Computed values

We ran r2SCAN on the (310) surface of Er2MgGa2 (P4/mbm) and found that its surface energy is 1.33 J/m2.

When a (11-20) slab of rhombohedral Ni16Sr2Li (R3m, rhombohedral) is calculated with r2SCAN, the surface energy is 1.73 J/m2.

When a (310) slab of cubic perovskite NbBaO3 is calculated with r2SCAN, the surface energy is 1.46 J/m2.

When the (010) surface of RbFe2Te3 (Cmcm) is calculated with r2SCAN, the surface energy is 0.09 J/m2.

When a (100) slab of orthorhombic SnTi3O8 (Cmmm, orthorhombic) is calculated with r2SCAN, the surface energy is 0.70 J/m2.

When a (10-10) slab of hexagonal Ti3GaN2 (P63/mmc, hexagonal) is calculated with r2SCAN, the surface energy is 1.69 J/m2.

We ran r2SCAN on a (001) slab of orthorhombic GaZr3N (Cmcm, orthorhombic) and found that its surface energy is 2.07 J/m2.

We ran r2SCAN on the (102) surface of Pr2BiO2 (I4/mmm) and found that its surface energy is 0.79 J/m2.

We ran r²SCAN+D4 on a (0001) slab of rhombohedral Bi2SeS2 (R-3m, rhombohedral) and found that its surface energy is 0.12 J/m2.

When the (210) surface of YThN2 (P4/mmm) is calculated with r2SCAN, the surface energy is 1.41 J/m2.

We ran r2SCAN on a (010) slab of orthorhombic Cu5Pt6Ge (Cmmm, orthorhombic) and found that its surface energy is 1.79 J/m2.

We ran r2SCAN on a (103) slab of tetragonal Cu2RaO2 (I41/amd, tetragonal) (remark: may be polar) and found that its surface energy is 0.74 J/m2.

When a (100) slab of monoclinic Sn2Mg2Sb3N (C2, monoclinic) is calculated with r2SCAN, the surface energy is 0.49 J/m2.

We ran r2SCAN on a (121) slab of orthorhombic Zn2Ca (Imma, orthorhombic) and found that its surface energy is 0.89 J/m2.

We ran r2SCAN on a (011) slab of monoclinic ThSiO4 (P21/c, monoclinic) and found that its surface energy is 0.79 J/m2.

We ran r2SCAN on the (0001) surface of Lu5Ga3 (P63/mcm) and found that its surface energy is 1.22 J/m2.

When the (210) surface of Er2MgSi2 (P4/mbm) is calculated with r2SCAN, the surface energy is 1.53 J/m2.

When a (001) slab of tetragonal YLaN2 (P4/mmm, tetragonal) is calculated with r2SCAN, the surface energy is 0.75 J/m2.

We ran r2SCAN on a (010) slab of orthorhombic Cd2Ca (Imma, orthorhombic) and found that its surface energy is 0.74 J/m2.

We ran r2SCAN on a (101) slab of orthorhombic HgCa3 (Pnma, orthorhombic) and found that its surface energy is 0.59 J/m2.

When a (102) slab of tetragonal Hg3Ca5 (I4/mcm, tetragonal) is calculated with r2SCAN, the surface energy is 0.59 J/m2.

When a (102) slab of tetragonal NpLiSb2 (P4/nmm, tetragonal) is calculated with r2SCAN, the surface energy is 0.74 J/m2.

We ran r2SCAN on the (10-11) surface of Ta2NiBe16 (R3m) (no spin) and found that its surface energy is 2.83 J/m2.

When a (0001) slab of hexagonal Ta2Hf3Ge3 (P63/mcm, hexagonal) is calculated with r²SCAN+rVV10, the surface energy is 2.40 J/m2.